{"compound": "LaNi2Sn2", "space_group": "P4/nmm", "system": "r2SCAN structure", "method": "LAK + Boltzmann transport with a constant relaxation time", "remark": "the same calculation in r2SCAN missed its lab check on Hall coefficients for a constant mean free path", "ordinary low-field Hall coefficient RH for B ∥ a at 295 K (negative for electrons) [×10⁻¹⁰ m³/C]": 2.85, "normal Hall coefficient at 295 K in a weak magnetic field parallel to c (negative for n-type conduction) [×10⁻¹⁰ m³/C]": -1.03, "low-field ordinary Hall constant at 295 K, averaged over field directions (positive if hole-like) [×10⁻¹⁰ m³/C]": 1.55}
{"compound": "oP10-CrB4", "system": "after r2SCAN structural relaxation, unit cell with c < a < b", "method": "PBEsol + Boltzmann transport with a constant mean free path", "remark": "the same calculation in r2SCAN missed its lab check; so anisotropic that a polycrystal's value can lie far from the mean", "ordinary low-field Hall coefficient RH for B ∥ a at 295 K (negative for electrons) [×10⁻¹⁰ m³/C]": -2.33, "295 K ordinary Hall coeff. (low field, B along b, − for electrons, + for holes) [×10⁻¹⁰ m³/C]": -16.9, "normal Hall coefficient at 295 K in a weak magnetic field parallel to c (negative for n-type conduction) [×10⁻¹⁰ m³/C]": 4.23, "low-field ordinary Hall constant at 295 K, averaged over field directions (positive if hole-like) [×10⁻¹⁰ m³/C]": -5.01}
{"compound": "Nb2B3", "space_group": "Cmcm", "system": "after r2SCAN structural relaxation, unit cell with c < a < b", "method": "PBEsol + Boltzmann transport with a constant mean free path", "remark": "the same calculation in r2SCAN missed its lab check", "ordinary low-field Hall coefficient RH for B ∥ a at 295 K (negative for electrons) [×10⁻¹⁰ m³/C]": -0.444, "295 K ordinary Hall coeff. (low field, B along b, − for electrons, + for holes) [×10⁻¹⁰ m³/C]": -0.148, "normal Hall coefficient at 295 K in a weak magnetic field parallel to c (negative for n-type conduction) [×10⁻¹⁰ m³/C]": -0.826, "low-field ordinary Hall constant at 295 K, averaged over field directions (positive if hole-like) [×10⁻¹⁰ m³/C]": -0.472}
{"compound": "D022 TaPd3", "system": "r²SCAN geometry", "method": "r2SCAN + Boltzmann transport with a constant relaxation time", "remark": "this method missed its lab check on Hall coefficients for a constant mean free path", "ordinary low-field Hall coefficient RH for B ∥ a at 295 K (negative for electrons) [×10⁻¹⁰ m³/C]": 2.67, "normal Hall coefficient at 295 K in a weak magnetic field parallel to c (negative for n-type conduction) [×10⁻¹⁰ m³/C]": 4.06, "low-field ordinary Hall constant at 295 K, averaged over field directions (positive if hole-like) [×10⁻¹⁰ m³/C]": 3.13}
{"compound": "B2 RhAl", "space_group": "Pm-3m", "method": "RPBE + Boltzmann transport with electron-phonon scattering", "remark": "the same calculation in r2SCAN missed its lab check on Hall coefficients for a constant mean free path", "low-field ordinary Hall constant at 295 K (positive if hole-like) [×10⁻¹⁰ m³/C]": 2.28, "phonon-limited μH(295 K) [cm²/Vs]": 47}
{"compound": "LiNi2P2", "space_group": "I4/mmm", "system": "r²SCAN geometry", "method": "LAK + Boltzmann transport with a constant mean free path", "remark": "the same calculation in r2SCAN missed its lab check; a component's sign depends on the scattering that is assumed", "ordinary low-field Hall coefficient RH for B ∥ a at 295 K (negative for electrons) [×10⁻¹⁰ m³/C]": -2.04, "normal Hall coefficient at 295 K in a weak magnetic field parallel to c (negative for n-type conduction) [×10⁻¹⁰ m³/C]": 0.327, "low-field ordinary Hall constant at 295 K, averaged over field directions (positive if hole-like) [×10⁻¹⁰ m³/C]": -1.25}
{"compound": "YAuSi", "space_group": "P63/mmc", "system": "r²SCAN geometry", "method": "r2SCAN with spin–orbit coupling + Boltzmann transport with a constant mean free path", "remark": "the same calculation in r2SCAN missed its lab check; the mean Hall coefficient's sign depends on the scattering that is assumed", "ordinary low-field Hall coefficient RH for B ∥ a at 295 K (negative for electrons) [×10⁻¹⁰ m³/C]": -5.17, "normal Hall coefficient at 295 K in a weak magnetic field parallel to c (negative for n-type conduction) [×10⁻¹⁰ m³/C]": 3.79, "low-field ordinary Hall constant at 295 K, averaged over field directions (positive if hole-like) [×10⁻¹⁰ m³/C]": -2.18}
{"compound": "W", "system": "r²SCAN geometry", "method": "LAK + Boltzmann transport with a constant relaxation time", "remark": "the same calculation in r2SCAN missed its lab check on Hall coefficients for a constant mean free path; the mean Hall coefficient's sign depends on the scattering that is assumed", "low-field ordinary Hall constant at 295 K (positive if hole-like) [×10⁻¹⁰ m³/C]": -0.384}
{"compound": "Ta2AlC MAX phase", "space_group": "P63/mmc", "system": "r²SCAN geometry", "method": "HSE06 + Boltzmann transport with a constant relaxation time", "remark": "the same calculation in r2SCAN missed its lab check on Hall coefficients for a constant mean free path; so anisotropic that a polycrystal's value can lie far from the mean", "ordinary low-field Hall coefficient RH for B ∥ a at 295 K (negative for electrons) [×10⁻¹⁰ m³/C]": -4.58, "normal Hall coefficient at 295 K in a weak magnetic field parallel to c (negative for n-type conduction) [×10⁻¹⁰ m³/C]": -0.392, "low-field ordinary Hall constant at 295 K, averaged over field directions (positive if hole-like) [×10⁻¹⁰ m³/C]": -3.18}
{"compound": "BaAuSn3", "space_group": "I4mm", "system": "r²SCAN geometry", "method": "r2SCAN + Boltzmann transport with a constant relaxation time", "remark": "this method missed its lab check on Hall coefficients for a constant mean free path; so anisotropic that a polycrystal's value can lie far from the mean", "ordinary low-field Hall coefficient RH for B ∥ a at 295 K (negative for electrons) [×10⁻¹⁰ m³/C]": 9.31, "normal Hall coefficient at 295 K in a weak magnetic field parallel to c (negative for n-type conduction) [×10⁻¹⁰ m³/C]": 7.71, "low-field ordinary Hall constant at 295 K, averaged over field directions (positive if hole-like) [×10⁻¹⁰ m³/C]": 8.78}
{"compound": "Rh3P2", "space_group": "P-4m2", "system": "r²SCAN geometry", "method": "r2SCAN with spin–orbit coupling + Boltzmann transport with a constant relaxation time", "remark": "the same calculation in r2SCAN missed its lab check on Hall coefficients for a constant mean free path; the lattice has imaginary phonons at 295 K in one or more functionals", "ordinary low-field Hall coefficient RH for B ∥ a at 295 K (negative for electrons) [×10⁻¹⁰ m³/C]": 0.677, "normal Hall coefficient at 295 K in a weak magnetic field parallel to c (negative for n-type conduction) [×10⁻¹⁰ m³/C]": -1.07, "low-field ordinary Hall constant at 295 K, averaged over field directions (positive if hole-like) [×10⁻¹⁰ m³/C]": 0.093}
{"compound": "beta-MgPd3", "space_group": "Pm-3m", "system": "r²SCAN geometry", "method": "LAK + Boltzmann transport with a constant mean free path", "remark": "the same calculation in r2SCAN missed its lab check", "low-field ordinary Hall constant at 295 K (positive if hole-like) [×10⁻¹⁰ m³/C]": -0.216}
{"compound": "Cu3P", "space_group": "P-3m1", "system": "r2SCAN structure", "method": "PBEsol + Boltzmann transport with a constant mean free path", "remark": "the same calculation in r2SCAN missed its lab check; the lattice has imaginary phonons at 295 K in one or more functionals; a component's sign depends on the scattering that is assumed", "ordinary low-field Hall coefficient RH for B ∥ a at 295 K (negative for electrons) [×10⁻¹⁰ m³/C]": 0.704, "normal Hall coefficient at 295 K in a weak magnetic field parallel to c (negative for n-type conduction) [×10⁻¹⁰ m³/C]": 3.45, "low-field ordinary Hall constant at 295 K, averaged over field directions (positive if hole-like) [×10⁻¹⁰ m³/C]": 1.62}
{"compound": "IrTe2", "space_group": "C2/m", "system": "r2SCAN-optimized geometry with lattice parameters b < c < a", "method": "r2SCAN + Boltzmann transport with a constant mean free path", "remark": "this method missed its lab check; so anisotropic that a polycrystal's value can lie far from the mean", "low-field ordinary Hall constant at 295 K, averaged over field directions (positive if hole-like) [×10⁻¹⁰ m³/C]": -3.42}
{"compound": "MnP-type RhSb", "system": "geometry optimized at the r²SCAN level, axis convention b < a < c", "method": "r2SCAN with spin–orbit coupling + Boltzmann transport with a constant relaxation time", "remark": "the same calculation in r2SCAN missed its lab check on Hall coefficients for a constant mean free path; the mean Hall coefficient's sign depends on the scattering that is assumed", "ordinary low-field Hall coefficient RH for B ∥ a at 295 K (negative for electrons) [×10⁻¹⁰ m³/C]": 3.73, "295 K ordinary Hall coeff. (low field, B along b, − for electrons, + for holes) [×10⁻¹⁰ m³/C]": -4.58, "normal Hall coefficient at 295 K in a weak magnetic field parallel to c (negative for n-type conduction) [×10⁻¹⁰ m³/C]": 8.03, "low-field ordinary Hall constant at 295 K, averaged over field directions (positive if hole-like) [×10⁻¹⁰ m³/C]": 2.39}
{"compound": "RhGe4", "space_group": "P3121", "system": "r²SCAN geometry", "method": "r2SCAN + Boltzmann transport with a constant relaxation time", "remark": "this method missed its lab check on Hall coefficients for a constant mean free path; so anisotropic that a polycrystal's value can lie far from the mean", "ordinary low-field Hall coefficient RH for B ∥ a at 295 K (negative for electrons) [×10⁻¹⁰ m³/C]": 11.3, "normal Hall coefficient at 295 K in a weak magnetic field parallel to c (negative for n-type conduction) [×10⁻¹⁰ m³/C]": 24.0, "low-field ordinary Hall constant at 295 K, averaged over field directions (positive if hole-like) [×10⁻¹⁰ m³/C]": 15.5}